Within DD-PBE0 on HSE06 geometries, the Li-Ba pair (Liᵢ–Ba_Hf) in monoclinic hafnium dioxide (charge 0, spin 1/2, about C1 symmetry, nucleus: Hf with 7 O at 1.96 to 2.30 Å, 2.3 Å from the atom with the most spin) (remark: this charge is never the stable one; the isotropic part lacks core polarization) is found to have a ¹⁷⁷Hf Fermi contact hyperfine interaction of -16.1 MHz and a ¹⁷⁷Hf anisotropic hyperfine parameter b (A∥ = a + 2b) of -0.66 MHz.
Within r2SCAN, an O atom (bonded to 4 In; 3.92 Å from the defect) at interstitial H (charge -1; as a hydroxyl; nearest metals In at 2.5 Å, In at 2.6 Å, In at 2.6 Å, In at 2.7 Å and In at 3.0 Å) in amorphous In2O3 (remark: not checked against measurements; a learned potential made the glass; it may ionize in a larger cell; metals trap two of the electrons, and in HSE06 such forms are almost never as stable as charge +1; includes a lasting rearrangement of the glass; without the cell's charged background, about 0.2 eV higher per unit of positive charge; with the core hole its sign may differ) is found to have an initial-state O 1s core-level shift (CLS) from the mean O binding energy in the defect-free film of 0.20 eV and an initial-state contribution to the O 1s binding energy shift, referenced to the same atom with no defect present of 0.08 eV.
Within RPBE//r2SCAN+rVV10, the etch step (*O)3SiF + HF(g) + HF(g) → (*O)2SiF2 + *OH + HF(g) (HF breaking the Si-O back bond, with a second HF as the proton's relay) on amorphous SiO2 with 4.1 OH per nm² (at a site where one Si atom starts bonded to F at 1.59, O at 1.60, O at 1.62, O at 1.63 Å, 1.45 nm² cell) (remark: r2SCAN+rVV10 missed its lab check on barriers; a higher saddle may lie on the way; one patch of a glass that a learned potential made; one site of one small amorphous model; the reference surface relaxed to a lower form; the surface is metastable, as it has a lower form) is found to have an activation energy E_a, referenced to the adsorbed state of 1.22 eV, a saddle-point energy relative to the separated reactants of 0.45 eV and a reverse activation energy from the adsorbed products of 1.41 eV.
Cr on La's site in hexagonal La2O3 (P-3m1) (net spin 3 μB at charge 0 and 4 μB at charge -1) was studied in DD-r2SCAN, where its transition level ε(0/1−) measured from the VBM equals 3.45 eV and its transition level ε(0/1−) measured down from the CBM equals 2.58 eV.
The band of the skeletal bend at N bonded to two C and two W (mixed with the skeletal bend at W bonded to N and 10 W; the 3rd highest in wavenumber of 3 such; one mode per cell) at the reacting site after the step SiMe3(NMe2) → SiMe3* + NMe2* on pristine W(110) (lateral cell size 1.1 nm²) was studied in rev-vdW-DF2 (remark: such values missed their lab check in r2SCAN+rVV10; the product may have lower forms), where its harmonic wavenumber equals 310 1/cm.
Within r2SCAN, an O atom (bonded to 2 In and 1 Ga; 2.77 Å from the defect) at an O vacancy (charge 0; the missing O was bonded to 3 In and 1 Zn; nearest metals In at 1.8 Å, In at 2.1 Å, Zn at 2.4 Å, In at 2.4 Å and Ga at 2.9 Å) in non-crystalline In–Ga–Zn oxide with [In]:[Ga]:[Zn] = 3:1:1 (remark: such values missed their lab check; a learned potential made the glass) is found to have an oxygen-17 quadrupolar coupling C_Q of 5.45 MHz and an EFG tensor asymmetry of 0.42.
a two-layer MoSSe stack with atomic planes S, Mo, Se, Se, Mo, S from bottom to top, under interlayer sliding from AbA BcB into AbA CaC stacking (-2% in-plane biaxial strain, sites labeled bottom to top, uppercase for anions and lowercase for cations) was studied in r2SCAN+rVV10 (remark: this method missed its lab check), where its Frenkel–Kontorova width of a shear-type domain wall equals 4.73 nm.
Within HSE06, interstitial H near the a-HfO₂/a-SiO₂ interface (4.0 Å inside a-HfO₂ from interface 1, coordinated by 1 O (q = +2) or 3 Hf (q = -1), E_F = E_V of a-HfO₂, H₂ molecule reference) (remark: one site in one model; not converged with the cell's size; not checked against measurements) is found to have a formation energy (q = +2) of -3.27 eV.
Within r2SCAN ΔSCF on r2SCAN+rVV10 geometries, a Ru atom (bonded to H and 6 C, and to 2 Si and Ni of the surface) of intact adsorbed Ru(EtCp)2 on clean NiSi(010) (Pnma setting, b the shortest axis) (surface concentration Γ = 0.44 nm⁻²) (remark: not checked against measurements; the thin slab distorts; the surface is metastable, as it has a lower form; partly dissociated, with a bond stretched by over 18%; less sure for a transition metal in a compound) is found to have a core-level Ru 3d5/2 binding-energy shift (relative to Ru bonded to 10 C in gaseous Ru(EtCp)2, after adding the adsorbate-free surface's work function) of -0.71 eV, an initial-state part of the Ru 3d5/2 shift (relative to Ru bonded to 10 C in gaseous Ru(EtCp)2, after adding the adsorbate-free surface's work function) of 1.94 eV and a final-state (screening) part of the Ru 3d5/2 shift (relative to Ru bonded to 10 C in gaseous Ru(EtCp)2, after adding the adsorbate-free surface's work function) of -2.65 eV.
Within a mean-field microkinetic model on rev-vdW-DF2 (worse than guessing on published processes), thermal (non-plasma) ALD of cobalt on Co(0001): Co(Me-amd)2 followed by H₂O₂ (doses: 10 Pa for 2 s then 100 Pa for 10 s, with 5 s purges, Me-amd: N,N'-dimethylacetamidinate) (remark: this model missed its lab check; may miss an oxide, with no Hubbard U; the model has no sink for the precursor's carbon, so any that stays limits growth; saturation is unsure, as dense layers rebuild the surface; no growth of Co, with solid C favoured; that may be false, as this functional puts deposition too far uphill) is found to have a net Co loading per cycle at T = 100 °C of 0.00 atoms/nm² and a net Co loading per cycle at T = 200 °C of 0.023 atoms/nm².
A substrate-free layer, 0.77 nm thick, parallel to the (0001) plane of Al₃Ir (P6₃/mmc) (atomic layers: 6, termination: Al on Al/Ir (both surfaces), as-cut outer layer spacing: 1.32 Å, temperature: 300 K, current direction: [112̄0]) was studied in PBEsol on rescaled r2SCAN geometries (remark: not checked against measurements), where its ballistic conductance normalised to width equals 5.48 G₀/nm, its ballistic conductance per unit area equals 0.549 ×10¹⁵ S/m², its per-area ballistic conductance ratio (G/A)/(G/A)_bulk equals 2.05, its electrical conductivity normalized to the bulk value for the same constant relaxation time equals 2.16 and its max(G_up, G_down)/G_total in the ballistic limit equals 50 %.
Within r2SCAN on r2SCAN+rVV10 geometries, the reaction Si-O + H2 → Si-H + H-O of one molecule with one Si-O bond in a-ZrSiO₄ (single typical site, bond length 1.67 Å, target Si coordination: 4 O, leaving O coordination: 1 Si and 2 Zr, angles to the bond at O: 126°, 129°) (remark: barely checked against measurements; a learned potential made the glass; probably about 0.2 eV too low, to judge by coupled cluster on molecules; the search is unsure in glasses with a metal) is found to have a transition-state energy relative to the gas-phase molecule and pristine glass of 2.56 eV.
Within HISS, a V_O–H pair near the amorphous SiO₂/β-Ga₂O₃(2̄01) heterointerface (1.0 Å from interface 1 on the β-Ga₂O₃ side) (remark: one site in one model; the passivant doesn't stay bonded at the defect; its depth differs with its charge; not checked against measurements) is found to have a binding energy of H relative to a free H atom (positive if bound), charge state +2 before and after binding of 0.88 eV.
the reactant complex of the gas-phase protolysis MoO2F2 + (CH3)2NNH2 → MoO2(CH3N(CH3)NH)F + HF (singlet) was studied in ωB97X-D3(BJ), where its H–F distance (bond formed in the reaction) equals 2.08 Å and its MBO of the H–F bond that forms in the reaction equals 0.03.
A substrate-free layer, 0.7 nm thick, parallel to the (0001) plane of titanium (P6₃/mmc) (3-layer slab) was studied in PBEsol on rescaled r2SCAN geometries (remark: functionals differ widely on its moments), where its maximum magnetic moment per atomic site equals 0.44 μB, its min. on-site moment μ_min (negative if antiparallel to μ_max) equals -0.10 μB and its signed sum of atomic magnetic moments in the 3-atom cell equals 0.78 μB.
interstitial H in amorphous In-Sn-Zn-O with an In:Sn:Zn atomic ratio of 4:1:1 (realization no. 6 of the 150-atom cell) was studied in r2SCAN (remark: a learned potential made the glass; not checked against measurements), where its site-averaged energy over all O sites above the lowest-energy form found, q = +1 equals 0.93 eV and its standard deviation of the energy over all O sites, charge +1 equals 0.41 eV.
Within HSE06 on r2SCAN geometries, an O atom (bonded to 1 In and 3 Zn; 3.44 Å from the defect) at an O vacancy (charge 0; the missing O was bonded to 2 In and 1 Ga; nearest metals In at 1.6 Å, Ga at 1.7 Å, In at 2.4 Å, Zn at 3.3 Å and In at 3.6 Å) in non-crystalline In–Ga–Zn oxide with [In]:[Ga]:[Zn] = 5:1:6 (remark: such values missed their lab check; a learned potential made the glass; it may ionize in a larger cell) is found to have an oxygen-17 quadrupolar coupling C_Q of -3.41 MHz.
Within HSE06+rVV10 on r2SCAN+rVV10 geometries, Cd adatom on a free-standing 1H-MoTe₂ monolayer with a V_Te2 column vacancy (top and bottom Te of the same column missing) (remark: the same calculation in r2SCAN+rVV10 missed its lab check; may not be converged) is found to have a saddle-point energy for permeation relative to the free atom of -0.39 eV and a ΔE_TS for passing through the sheet (ref. adatom on pristine sheet) of -0.11 eV.
Within PW6B95-D3(BJ)//ωB97X-D3(BJ), the product complex of the gas-phase ligand exchange SiH3N(CH3)2 + In(CH3)3 → SiH2(CH3)(N(CH3)2) + InH(CH3)2 (singlet state) (remark: not checked against measurements) is found to have a H − H(separated reactants) at 298 K of -88.8 kJ/mol.
Within PBE0-D3(BJ)/SMD//B3LYP-D4 with no outer waters, the aqueous equilibrium [Hf(OH)6]²⁻ + C2H5NO2 ⇌ [Hf(C2H3NO2)(OH)4]²⁻ + 2 H2O (ligand, in any protonation state: acetohydroxamate) (remark: not checked against measurements, and ωB97M-V/SMD's mean absolute error on binding constants is 9.3 log units) is found to have a logarithm of the equilibrium constant (log_10 K) at 25 °C of 6.3.
a single P-for-Si substitution 5.0 Å under the mixed Si–Ti termination of TiSi(210) (b shortest, a longest axis (b < c < a)) was studied in rev-vdW-DF2 (remark: this method missed its lab check on pure metals), where its P-on-Si defect formation energy E_f (chemical potentials: gas-phase PH₃ − 3/2 H₂ for P, elemental solid for Si) equals -0.84 eV.
Within r2SCAN-D4/SMD//B3LYP-D4, Si–N bond cleavage in the silicon nitride cluster model Si(NHSiH₃)₂(NH₂)-NHSiH₃ by F⁻ with NH₄⁺ in aqueous solution (associative reaction path, 1 M etchant as a preformed complex, 3 added explicit waters) (remark: this method missed its lab check; in ωB97M-V/SMD it lies below a neighboring minimum, so is no barrier from that side) is found to have a G_rel of the 2nd TS (H transfer, 25 °C, reference: reactants at infinite separation) of 18.3 kJ/mol.
Within r2SCAN with semicore states, an O atom (bonded to 3 In and 1 Ga at 1.87 to 2.34 Å) in amorphous In-Ga-Zn oxide (In:Ga:Zn = 10:1:1) (defect-free, quenched sample 7) (remark: such values missed their lab check; a learned potential made the glass) is found to have an oxygen-17 quadrupolar coupling C_Q of -2.70 MHz.
Within LAK on r2SCAN geometries, an O atom (bonded to 1 In, 1 Ga and 1 Zn; 2.68 Å from the defect) at interstitial H (charge +1; as a hydroxyl; nearest metals Ga at 2.5 Å, Ga at 2.5 Å, In at 2.8 Å, In at 2.8 Å and Ga at 3.2 Å) in amorphous InGaZnO4 (remark: such values missed their lab check; a learned potential made the glass; includes a lasting rearrangement of the glass; the sign means little, as η is near 1) is found to have an oxygen-17 quadrupolar coupling C_Q of -4.70 MHz.
Within rev-vdW-DF2 on r2SCAN+rVV10 geometries, the reaction Zn-O + NH3 → Zn-NH2 + H-O of one molecule with one Zn-O bond in a-ZnSnO₃ (avg. over 3 typical bond sites) (remark: the same calculation in r2SCAN+rVV10 missed its lab check on reaction energies; a learned potential made the glass; the search is unsure in glasses with a metal; at some sites it includes a lasting rearrangement of the glass; at some sites the energy may include a settling of the glass) is found to have a reaction energy relative to the gas-phase molecule and the pristine glass (negative = exothermic) of 1.43 eV.
An O atom (bonded to 3 Ga at 1.85 to 1.91 Å) in non-crystalline In–Ga–Zn oxide with [In]:[Ga]:[Zn] = 2:3:1 (undefected host, quenched structure no. 5) was studied in LAK on r2SCAN geometries (remark: such values missed their lab check; a learned potential made the glass), where its oxygen-17 quadrupolar coupling C_Q equals 4.46 MHz.
He_i at the interstitial-type Frank partial in elemental silicon (Fd3̄m) (Burgers vector 1/3⟨111⟩, line along ⟨110⟩, fault plane (111), core structure: 5/7 ring, with every atom fourfold, one defect per 15.4 Å of line) was studied in HSE06 on r2SCAN geometries (remark: the same calculation in r2SCAN missed its lab check), where its dislocation binding energy for a Fermi level 0.19 eV above the valence band maximum, positive if attractive equals 0.37 eV and its dislocation binding energy for a Fermi level 0.8 eV above the valence band maximum, positive if attractive equals 0.37 eV.
Within r2SCAN, an O atom (bonded to 2 Ga and 1 Zn; 1.65 Å from the defect) at interstitial H (charge -1; as a hydroxyl; nearest metals Ga at 2.3 Å, Zn at 2.5 Å, Ga at 2.5 Å, Ga at 2.8 Å and Zn at 3.0 Å) in amorphous In-Ga-Zn oxide (In:Ga:Zn = 1:1:2) (remark: such values missed their lab check; a learned potential made the glass; metals trap two of the electrons, and in HSE06 such forms are almost never as stable as charge +1; includes a lasting rearrangement of the glass) is found to have an oxygen-17 quadrupolar coupling C_Q of 4.12 MHz and an EFG tensor asymmetry of 0.68.
C impurity in the Σ5 (001) twist GB of fcc Ir (one impurity atom per 0.74 nm²) was studied in PBEsol (remark: only its sign in r2SCAN was checked against measurements), where its change in ideal work of separation per segregant atom, Rice-Wang thermodynamic model, segregant remaining at its as-fractured site (negative if embrittling) equals -0.62 eV.
An O atom (neighbours Ga at 1.87 Å (which has 4 O), Ga at 1.91 Å (4 O), Ga at 1.92 Å (3 O); 3.22 Å from the defect) at an O vacancy (charge 0; the missing O was bonded to 3 Ga; nearest metals Ga at 1.4 Å, Ga at 1.7 Å, Ga at 2.5 Å, Ga at 3.3 Å and Ga at 3.4 Å) in amorphous Ga₂O₃ (broadening of 1 eV, energy axis shifted so the ZnO peak matches experiment) was studied in LAK with a full core hole on r2SCAN geometries (remark: not checked against measurements; a learned potential made the glass), where its O K-edge absorption cross section at the 1st of 3 peaks equals 0.79 Mb, its oxygen K-edge photoabsorption cross section at peak 2 of 3 equals 1.35 Mb and its O K-edge XANES peak cross-section (peak 3 of 3) equals 0.38 Mb.
the aqueous-phase reaction of HF₂⁻ with SiF₃-SiH₂OH (Si cluster model) that breaks the Si-Si bond (associative pathway, 3 additional explicit waters, etchant concentration 1 mol/L) was studied in ωB97M-V/C-PCM//B3LYP-D4 (remark: this method missed its lab check), where its free-energy change for forming the third intermediate (cleaved bond, new group at the reaction centre) from the separated reactants at 25 °C equals 16.6 kJ/mol, its free energy of the fourth transition state (forming the Si–O bond) with respect to the isolated reactants at 25 °C equals 24.6 kJ/mol, its ΔG_INT4 relative to infinitely separated reactants (bond cleaved, new group on the centre), 25 °C equals 2.0 kJ/mol, its G(TS5) − G(separated reactants) at 25 °C for the step with 3 H transfers equals 18.1 kJ/mol and its relative free energy of the product complex (PC) at 25 °C, with the sum of the isolated reactants set to zero equals -175.9 kJ/mol.
Within PBEsol on HSE06 geometries, the Zn-N pair (Zn_Sn–N_O) in tetragonal rutile tin(IV) oxide (charge 0, spin 1/2, about C1 symmetry, nucleus: Sn with 6 O at 2.00 to 2.09 Å, 4.67 Å from the atom with the most spin) is found to have a spin-up minus spin-down electron count in the atom's Voronoi cell of 0.000 electrons.